Calculated properties

Ga6O in R-3m by MACE-MPA-0 (machine-learned potential) → shear modulus (Hill average) 21.11 GPa, Young's modulus (Hill average) 54.06 GPa, elastic constant C11 82.51 GPa, elastic constant C12 32.64 GPa, elastic constant C13 22.08 GPa, elastic constant C33 58.93 GPa
V3WSi2C6 in P3m1 by MACE-MPA-0 (machine-learned potential) → lowest optical phonon at the zone centre (negative if imaginary) 55.13 cm⁻¹
FeCoSi in P63/mmc by PBEsol+SOC → magnetic moment 0.72 μB/atom
Ag2HgSnS2Se2 in Amm2 by PET-OMat-S (machine-learned potential) → shear modulus (Hill average) 14.60 GPa, Young's modulus (Hill average) 39.53 GPa, highest zone-centre vibration of the computed cell 292.6 cm⁻¹, energy relative to the Fmm2 order 1.462 meV/atom, Poisson's ratio (Hill average) 0.354, longitudinal speed of sound in a polycrystal 3.343 km/s